First-principles data

| crystal | symmetry | system | functional | calculated smallest direct gap [eV] |
|---|---|---|---|---|
| Cd2Zn2S3Se | P3m1 | +1.5% uniaxial strain along [0001], other dimensions held | mBJ | 2.536 |